DFT results

Task: estimate the r2SCAN+rVV10 result for an orthorhombic CuGaTeSe(011) slab (#24) (top layer Se, then Ga, from the bulk band edges).
Answer: electron affinity χ 4.5 eV

Task: estimate the r2SCAN result for a cubic MgZrF₆(100) slab (top layer half a plane of F, then MgZrF₄, from the bulk band edges).
Answer: electron affinity χ 3.1 eV

Task: estimate the HSE06 result for a CaFe2O4-type BaGd₂O₄(100) slab (top layer half a plane of Ba, then O, from the bulk band edges).
Answer: electron affinity χ -0.7 eV

Q: What does HSE06 give for a β-AgGaO₂(010) slab (top layer O, then AgGa, from the bulk band edges)?
A: The electron affinity χ is 5.6 eV.

Task: estimate the r2SCAN+U result for a monoclinic AgFe(SO₄)₂(101) slab (#12) (top layer O, then O and 2 O, from the bulk band edges).
Answer: electron affinity χ 6.0 eV

Q: What does r2SCAN give for a double perovskite Ba₂ZnMoO₆(111) slab (top layer half a plane of Zn, then BaO₃, from the bulk band edges)?
A: The electron affinity χ is 2.2 eV.

Q: What does r2SCAN+U give for the (10-10) surface of BaFe4O7 (P63/m) (ending in BaFe2O4 over Fe4O6, from the bulk band edges)?
A: The electron affinity χ is 3.2 eV.

Task: estimate the HSE06 result for a (101)-oriented surface of orthorhombic Rb₂BiMoO₄(PO₄) (#73) (top layer half a plane of O, then O, half a plane of O and Rb, from the bulk band edges).
Answer: electron affinity χ 2.6 eV

Q: What does HSE06 give for a rhombohedral CaLaPS(10-17) slab (#160) (top layer half a plane of S, then Ca, from the bulk band edges)?
A: The electron affinity χ is 3.4 eV.

Task: estimate the r2SCAN result for a pre-perovskite PbTiO₃(001) slab (#87) (top layer half a plane of PbTiO₃, then PbTiO₃, from the bulk band edges).
Answer: electron affinity χ 3.3 eV

Task: estimate the HSE06 result for an orthorhombic TeF₄(102) slab (#19) (top layer F, then 2 F, F and Te₂F₃, from the bulk band edges).
Answer: electron affinity χ 3.2 eV

Q: What does r2SCAN+U give for a beta-CaCr₂O₄(100) slab (top layer Ca, then O, from the bulk band edges)?
A: The electron affinity χ is 0.7 eV.

Task: estimate the r2SCAN+U+rVV10 result for a monoclinic Cs₅FeO₄(100) slab (#14) (top layer Cs, then O and Cs, from the bulk band edges) (remark: The ionisation energy lies outside the usual range, so it may be wrong).
Answer: electron affinity χ -0.8 eV

Task: estimate the HSE06 result for a triclinic AgTiF₆(001) slab (#2) (top layer half a plane of Ag, then 2 F, from the bulk band edges).
Answer: electron affinity χ 7.8 eV

Q: What does HSE06 give for a double perovskite Ca₂InNbO₆(10-1) slab (top layer O, then O, O and Ca, from the bulk band edges)?
A: The electron affinity χ is 2.3 eV.

Q: What does r2SCAN give for an orthorhombic Cs₂CrO₄(101) slab (#62) (top layer 2 O, then Cs, from the bulk band edges)?
A: The electron affinity χ is 2.6 eV.